{"formula": "zinc-blende gallium(III) antimonide", "case": "-1% (001) biaxial strain", "xc": "DFT (LDA)", "E_strain [meV/atom]": 1.560, "avg. in-plane stress (+ = tension) [GPa]": -0.916}